DFT results

formula & case & method & remark & result \\
\hline
gas-phase OA reaction Rh(C$_{2}$H$_{4}$)(acac) + HF → RhH(C$_{2}$H$_{4}$)(acac)F & acac: acetylacetonate & ωB97M-V//ωB97X-D3(BJ) & this method missed its lab check on transition metals' reaction enthalpies; a species has a lower, rearranged form & ΔH of reaction at 298 K -49.6 kJ/mol; Gibbs free energy of reaction at 100 °C and 1 bar 3.5 kJ/mol; Gibbs free energy of reaction at 200 °C and 1 bar 17.9 kJ/mol; Gibbs free energy of reaction at 300 °C and 1 bar 32.2 kJ/mol; Gibbs free energy of reaction at 400 °C and 1 bar 46.4 kJ/mol \\
gas-phase oxidative addition of CH$_{3}$CH$_{2}$I to RhH(CO)$_{3}$ to form RhH(C$_{2}$H$_{5}$)I(CO)$_{3}$ & - & ωB97X-D3(BJ) & - & product C-I distance for the bond that was broken 3.43 Å; MBO of the broken C–I bond in the product 0.00; interatomic distance R(Rh-C) of the newly created bond in the product 2.13 Å; Rh-C Mayer BO (bond formed, product) 0.80; interatomic distance R(Rh-I) of the newly created bond in the product 2.70 Å; Rh-I Mayer BO (bond formed, product) 0.89 \\
O-deficient orthorhombic Pca2_1 Hf$_{0.5}$Zr$_{0.5}$O$_{2}$ with uncompensated vacancies on 3.12% of the O sites & Hf$_{16}$Zr$_{16}$O$_{62}$ SQS supercell, one configuration, matched to the polar phase's (111) plane at 0% biaxial strain, own lowest-energy orientation & PBEsol & not checked against measurements & ΔE relative to the polar Pca2_1 film 0.0 meV per formula unit \\
amorphous In-Ga oxide (In:Ga = 3:1) & O atom (bonded to 3 In; 3.43 Å from the defect) at an O vacancy holding two H (charge 0; as two H on metals; the missing O was bonded to 3 In and 1 Ga; nearest metals In at 2.1 Å, Ga at 2.2 Å, In at 2.3 Å, In at 2.4 Å and In at 3.3 Å) & r2SCAN & such values missed their lab check; a learned potential made the glass & ¹⁷O quadrupolar coupling constant C_Q 4.03 MHz; quadrupole asymmetry parameter η 0.42 \\